First-principles data

TiPtNiAl3 intermetallic (Amm2) by r2SCAN -> electronic density of states near the Fermi level (within about 0.2 eV) 0.472 states/eV per atom
strontium subnitride (Sr2N) (R-3m), (11-20)-oriented surface, t_film = 5.7 Å by PBEsol -> electronic density of states near the Fermi level (within about 0.2 eV) 0.618 states/eV per atom
ThCr2Si2-type BaRh2As2 (I4/mmm), (101) surface, 7.7 Å film by PBEsol -> electronic density of states near the Fermi level (within about 0.2 eV) 0.294 states/eV per atom
Au, (111) film, about 12 Å thick, with Fe for the outermost Au by PBE -> electronic density of states near the Fermi level (within about 0.2 eV) 1.019 states/eV per atom, spin polarisation near the Fermi level -68.54 %, max. atomic spin moment ms 3.026 μ_B
epsilon-FeSi-type nickel monosilicide(001) slab, t_film = 6.7 Å by WC -> electronic density of states near the Fermi level (within about 0.2 eV) 0.379 states/eV per atom
WMo2 (C2/m) by r2SCAN -> electronic density of states near the Fermi level (within about 0.2 eV) 0.485 states/eV per atom
Rh, (0001) film, about 11 Å thick, with Pd for the outermost Rh by LDA -> electronic density of states near the Fermi level (within about 0.2 eV) 1.933 states/eV per atom
CaGa intermetallic (Cmcm), (100)-oriented surface, t_film = 3.9 Å by vdW-DF-cx -> electronic density of states near the Fermi level (within about 0.2 eV) 0.451 states/eV per atom
WSiGe(010) slab (Pmmn), t_film = 8.0 Å by PBE -> electronic density of states near the Fermi level (within about 0.2 eV) 0.689 states/eV per atom
lanthanum monoiodide (LaI) (P63/mmc), (11-20)-oriented surface, t_film = 9.9 Å by r2SCAN+rVV10 -> electronic density of states near the Fermi level (within about 0.2 eV) 0.789 states/eV per atom
vanadium niobium carbide (VNbC2) (P4/mmm), (110)-oriented surface, t_film = 4.4 Å by PBEsol -> electronic density of states near the Fermi level (within about 0.2 eV) 0.490 states/eV per atom
L12 In3Sc(111) slab, t_film = 10.3 Å by PBEsol (remark: doubtful) -> electronic density of states near the Fermi level (within about 0.2 eV) 0.540 states/eV per atom
ZnCoAsBr (R3m) by LDA -> electronic density of states near the Fermi level (within about 0.2 eV) 0.354 states/eV per atom, average band velocity magnitude at EF 3.637 10⁵ m/s
TiIrO4, (100) film, about 10 Å thick ({110} on the underlying tetragonal axes) by r2SCAN -> electronic density of states near the Fermi level (within about 0.2 eV) 0.524 states/eV per atom
zirconium ditelluride (ZrTe2) (P-3m1), isolated sheet, 4L by LDA (VWN) -> electronic density of states near the Fermi level (within about 0.2 eV) 0.342 states/eV per atom
niobium carbide (NbC), (110) slab, ca. 13 Å thick, outermost niobium exchanged for tungsten by WC -> electronic density of states near the Fermi level (within about 0.2 eV) 0.384 states/eV per atom
RuPt intermetallic (P-6m2), (11-20)-oriented surface, t_film = 8.2 Å by r2SCAN -> electronic density of states near the Fermi level (within about 0.2 eV) 1.359 states/eV per atom
rubidium graphite (RbC8) (P6/mmm), (10-10)-oriented surface, t_film = 17.1 Å by LDA -> electronic density of states near the Fermi level (within about 0.2 eV) 0.430 states/eV per atom
magnesium iron oxide (MgFe2O3), (001) slab, ca. 13 Å thick, outermost iron exchanged for nickel by PBEsol (remark: doubtful) -> electronic density of states near the Fermi level (within about 0.2 eV) 0.559 states/eV per atom, spin polarisation near the Fermi level -70.58 %
vanadium diselenide (VSe2) (P-3m1), isolated sheet, 1L by LDA -> electronic density of states near the Fermi level (within about 0.2 eV) 0.863 states/eV per atom, max. atomic spin moment ms 0.001 μ_B
MoNi intermetallic, (001) slab, approximately 11 Å in thickness, {001}-oriented with respect to the parent tetragonal axes by PBEsol -> electronic density of states near the Fermi level (within about 0.2 eV) 1.594 states/eV per atom
Hf2TiC3 (P-3m1) by PBE -> electronic density of states near the Fermi level (within about 0.2 eV) 0.144 states/eV per atom
SiAl2 (P-3m1), (10-10) surface, 12.3 Å film by PW91 -> electronic density of states near the Fermi level (within about 0.2 eV) 0.472 states/eV per atom
titanium niobium oxide (TiNbO4) (I-4m2), (100)-oriented surface, t_film = 7.8 Å by r2SCAN -> electronic density of states near the Fermi level (within about 0.2 eV) 0.258 states/eV per atom, spin polarisation near the Fermi level 13.65 %, max. atomic spin moment ms 0.311 μ_B
Li2RhPtGa4 intermetallic (R-3m) by r2SCAN -> electronic density of states near the Fermi level (within about 0.2 eV) 0.318 states/eV per atom
sodium tin sulfide (NaSnS2) (R-3m), (11-20)-oriented surface, t_film = 5.8 Å by PBE -> electronic density of states near the Fermi level (within about 0.2 eV) 0.323 states/eV per atom
Tl (Im-3m), (111) surface, 16.1 Å film by RPBE (remark: doubtful) -> electronic density of states near the Fermi level (within about 0.2 eV) 0.306 states/eV per atom
ruthenium palladium silicide (RuPdSi4) (R-3m), (11-20)-oriented surface, t_film = 8.1 Å by PBEsol -> electronic density of states near the Fermi level (within about 0.2 eV) 0.420 states/eV per atom
1T-niobium diselenide (P-3m1) by PBE+D3(BJ) -> electronic density of states near the Fermi level (within about 0.2 eV) 0.545 states/eV per atom, average band velocity magnitude at EF 5.167 10⁵ m/s
Cu2TlTe2 (I4/mmm) by PBE -> electronic density of states near the Fermi level (within about 0.2 eV) 0.350 states/eV per atom
CsK (P4/mmm), (110) surface, 12.2 Å film by PBE (remark: doubtful) -> electronic density of states near the Fermi level (within about 0.2 eV) 0.860 states/eV per atom
MoSiC2 (R3m) by PBE -> electronic density of states near the Fermi level (within about 0.2 eV) 0.398 states/eV per atom, average band velocity magnitude at EF 3.028 10⁵ m/s